r2SCAN meta-GGA run on Bi6OsO12 in #148 (remark: doubtful: two programs disagree under PBEsol) finished: avg. NN distance at the Os site (6 neighbors) = 1.942 angstrom